First-principles data

| formula | symmetry | system | functional | remark | result | measured |
|---|---|---|---|---|---|---|
| La2Ga3AlN6 | P1 | (100) surface | DFT (PBEsol) | - | surface energy 1.35 J/m^2 | - |
| FeB-type manganese monoboride | - | - | DFT (r2SCAN) | - | ρ_calc 6.56 g/cm^3; formation energy ΔEcp relative to the most competing phases -81 meV per atom; E_coh 5.18 eV/atom; N(EF) 0.19 per eV per atom | density 6.45 g/cm³ (orthorhombic, 298 K) |
| TiRuP (202̄1) | No. 189 | - | r2SCAN+rVV10 | - | E_vac − EF 4.31 eV | - |
| BaLaNb₂O₃N₃ (101) | No. 1 | - | DFT (r2SCAN) | may be polar | surface energy 1.55 J/m^2 | - |
| Ca₂HfZrN₄ | No. 119 | - | DFT (r2SCAN) | without LO-TO splitting | maximum zone-center phonon frequency (no LO-TO splitting) 554 cm^-1 | - |
| Zn₂SnGeN₄ | No. 31 | - | r2SCANh | - | volume per atom 12.2 Å³/atom | - |
| CaZn₂Ga₂P₄ | No. 166 | - | DFT (r2SCAN) | - | calculated Eg^dir 0.60 eV | - |
| GaAl₄P₅ | No. 36 | temperature: 300, grain: 20 | r2SCAN+rVV10 | - | highest principal lattice thermal conductivity (LTC) at room temperature from an r2SCAN phonon BTE calculation 54.43 W/(m·K); r2SCAN-BTE orientationally averaged lattice thermal conductivity at room temperature in the isotopically pure limit 42.70 W/(m·K); relative weight of four-phonon processes in the scattering of heat-conducting phonons at room temperature (r2SCAN Boltzmann transport) 7.4 %; phonon mean-free-path at a normalised accumulated thermal conductivity of 0.5 at room temperature (Peierls–Boltzmann equation, r²SCAN) 255.7 nm; lattice thermal conductivity along the a axis at room temperature from the Boltzmann transport equation with r2SCAN 54.43 W/(m·K); b-axis lattice thermal conductivity at room temperature from the Boltzmann transport equation with r2SCAN 27.22 W/(m·K) | - |
| PbSb2O6-type calcium metaantimonate (0001) | - | - | DFT (r2SCAN) | - | surface energy 0.92 J/m^2 | - |
| Y₄HfN₃Cl₄ | No. 166 | - | r2SCAN+D4 | - | total magnetic moment per atom 0.00 μB/atom | - |
| Li₃MgNiO₂F₃ | No. 129 | - | DFT (r2SCAN) | - | bulk modulus 115 GPa | - |
| Te₂Se₄ | No. 2 | - | r2SCAN+rVV10 | - | heat of formation 0.02 eV/atom | - |
| ZnBe₂N₂ | No. 139 | - | r2SCANh | - | calculated Eg^dir 3.93 eV; ρ_calc 3.69 g/cm^3; formation energy ΔEcp relative to the most competing phases 38 meV per atom | - |
| CaO₂ (calcium dioxide) | No. 15 | - | r2SCAN+rVV10 | - | total magnetic moment per atom 0.00 μB/atom | - |
| stannite Ag₂ZnSiSe₄ (001) | - | - | DFT (r2SCAN) | - | surface energy 0.36 J/m^2 | - |
| SrV₁₀O₁₅ | No. 64 | - | r2SCAN+U with independent particles and r2SCAN+U's gap, at long wavelengths | - | long-wavelength birefringence in the independent-particle approximation 0.457; static refractive index in the independent-particle approximation 2.84 | - |
| CdZnSi₂P₄ | No. 82 | - | r2SCAN+rVV10 | - | total magnetic moment per atom 0.00 μB/atom | - |
| alpha-Al2O3 | R-3c | temperature: 300, grain: 20 | DFT (r2SCAN) | - | highest principal lattice thermal conductivity (LTC) at room temperature from an r2SCAN phonon BTE calculation 38.73 W/(m·K); r2SCAN-BTE orientationally averaged lattice thermal conductivity at room temperature in the isotopically pure limit 36.50 W/(m·K); relative weight of four-phonon processes in the scattering of heat-conducting phonons at room temperature (r2SCAN Boltzmann transport) 3.1 %; phonon mean-free-path at a normalised accumulated thermal conductivity of 0.5 at room temperature (Peierls–Boltzmann equation, r²SCAN) 51.3 nm; lattice thermal conductivity along the a axis at room temperature from the Boltzmann transport equation with r2SCAN 35.30 W/(m·K); b-axis lattice thermal conductivity at room temperature from the Boltzmann transport equation with r2SCAN 35.30 W/(m·K) | thermal conductivity 0.3 W/(cm K) (corundum, in the basal plane, 298 K) |
| B₅CN₄ | No. 160 | - | DFT (r2SCAN) | - | total magnetic moment per atom 0.00 μB/atom | - |
| TlCu₂SbS₄ | No. 40 | temperature: 300 | DFT (r2SCAN) | - | highest principal lattice thermal conductivity (LTC) at room temperature from an r2SCAN phonon BTE calculation 0.62 W/(m·K); r2SCAN-BTE orientationally averaged lattice thermal conductivity at room temperature in the isotopically pure limit 0.58 W/(m·K); relative weight of four-phonon processes in the scattering of heat-conducting phonons at room temperature (r2SCAN Boltzmann transport) 20.9 %; phonon mean-free-path at a normalised accumulated thermal conductivity of 0.5 at room temperature (Peierls–Boltzmann equation, r²SCAN) 27.5 nm; lattice thermal conductivity along the a axis at room temperature from the Boltzmann transport equation with r2SCAN 0.62 W/(m·K); b-axis lattice thermal conductivity at room temperature from the Boltzmann transport equation with r2SCAN 0.54 W/(m·K) | - |
| W₁₅Te₆Se₁₀S₁₄ | No. 174 | - | r2SCAN+rVV10 | - | shear elastic modulus 23 GPa; E-modulus 60 GPa | - |
| Ag₂Zn₂Fe(PO₄)₃ | No. 9 | - | r2SCAN+U | - | heat of formation -1.98 eV/atom | - |
| BaYSbS₄ | No. 62 | - | HSEsol | - | total magnetic moment per atom 0.00 μB/atom | - |
| Hf(TeO₃)₂ | No. 14 | - | r2SCAN+rVV10 | - | bulk modulus 71 GPa | - |